HSE06 hybrid DFT predicts that the (110) face of Ca<sub>2</sub>Bi<sub>3</sub> [C2/m] (12.0 Å film) has a theoretical band gap E<sub>g</sub> of 0.00 eV.